DFT results

[r²SCAN] La₂Si₂As₂P₃H (P2₁, no. 4), temperature: 300: c-axis κ_lat at room temperature from first-principles Boltzmann transport (r²SCAN) = 2.32 W/(m K)
[r2SCAN+U] Lu3BiMo2O12 (P-1), (101) surface (remark: perhaps lowered by a distortion): surface energy = 0.79 J/m²